Simulation summary

Crystal & Symmetry & Case & Theory & Remark & Maximum zone-center phonon frequency (no LO-TO splitting) [cm^-1] \\
\hline
L10 VPt & - & biaxially strained by +4.5% in the (100) plane, cell otherwise fixed & HSE12s & without LO-TO splitting & 185 \\
SrCdAsI & R$\bar{3}$m & - & LDA & without LO-TO splitting & 188 \\
CaCd$_2$ZnTe$_4$ & I$\bar{4}$ & - & r2SCAN & without LO-TO splitting & 205 \\
Ni$_5$Al$_3$ & Cmmm & biaxially strained by +2% in the (100) plane, cell otherwise fixed & PET-OMat-S (machine-learned potential) & without LO-TO splitting & 370 \\
ZrCuGa & F$\bar{4}$3m & - & PET-OMat-S (machine-learned potential) & without LO-TO splitting & 233 \\
Zr$_3$N$_4$ & C2/m & - & r2SCAN & without LO-TO splitting & 738 \\
AgAlSn & F$\bar{4}$3m & lattice fixed to that of PtAlSn & PET-OMat-S (machine-learned potential) & without LO-TO splitting & 209 \\
Pt$_2$CuAl & Fm$\bar{3}$m & - & HSE06 & without LO-TO splitting & 272 \\
Ag2CuSbSe4 & I-42m & - & r2SCAN & without LO-TO splitting & 215 \\
MoZn$_2$ & R$\bar{3}$m & - & PBEsol & without LO-TO splitting & 229 \\
ZrMo$_2$N$_3$ & R32 & - & PBEsol & without LO-TO splitting & 652 \\
NaAg$_2$Cl$_3$ & Immm & - & PBEsol & without LO-TO splitting & 256 \\
TaNb$_2$AsSb$_2$ & Imm2 & - & PET-OMAD-S (machine-learned potential) & without LO-TO splitting & 261 \\
Ti$_4$CN$_3$ & Pmmm & - & PET-OMAD-S (machine-learned potential) & without LO-TO splitting & 686 \\
La$_2$ZnSi & Amm2 & - & PBEsol & without LO-TO splitting & 286 \\
CaRh$_2$TlGe & I4mm & at 5 GPa & r2SCAN & without LO-TO splitting & 288 \\